Crystal	Case	Method	Remark	Result
isolated neutral Ni–Se atom pair	lowest-energy electronic solution found, classical scattering integral over the repulsive part of the pair potential, Se impact on Ni at rest, energy as E_lab	scalar-relativistic r2SCAN	not checked against measurements	nuclear stopping cross section at 235 eV 410 eV Å²; nuclear stopping cross section at 704 eV 794 eV Å²; nuclear stopping cross section at 2345 eV 1460 eV Å²; nuclear stopping cross section at 7036 eV 2220 eV Å²
one aluminum atom on an unsupported 1H-WSe2 monolayer with two neighbouring columns of selenium removed	-	r2SCAN+rVV10	not checked against measurements; leaving the opening costs more	cross-layer diffusion barrier starting at the landing site 0.55 eV; through-sheet diffusion barrier from the deepest site 0.66 eV
(100)-oriented Si substrate (2×1, every dimer atom bonded to one Cl) relative to an amorphous SiO2 substrate (4.1 OH/nm²)	initial uptake of AsH3 with no inhibitor, precursor supplied at 10 Pa	transition-state theory on rev-vdW-DF2//r2SCAN+rVV10 (no better than guessing on published processes)	this method missed its lab check on sticking probabilities; first steps on ideal surfaces, not a film's selectivity; one patch of a glass that a learned potential made; the limits are for a further step that takes 1 s or no time; the slab has a lower form; this approach missed its lab check on selectivity	lower-limit uptake-rate ratio of chlorine-passivated silicon to SiO2 at 400 °C (log10 scale) 5.4; lower-limit uptake-rate ratio of chlorine-passivated silicon to SiO2 at 500 °C (log10 scale) 4.6; lower-limit uptake-rate ratio of chlorine-passivated silicon to SiO2 at 600 °C (log10 scale) 4.0; upper bound of log₁₀ of the uptake rate on chlorine-terminated silicon relative to SiO2 at 400 °C 8.1; upper bound of log₁₀ of the uptake rate on chlorine-terminated silicon relative to SiO2 at 500 °C 7.0; upper bound of log₁₀ of the uptake rate on chlorine-terminated silicon relative to SiO2 at 600 °C 6.1
(Zn, Ta)-codoped w-GaN with Zn on 16.7% and Ta on 8.33% of cation sites	σ = 0, single SQS configuration, Ga36Zn8Ta4N48	DFT-LDA	not checked against measurements	a-axis lattice parameter 3.187 Å; cell length c 5.166 Å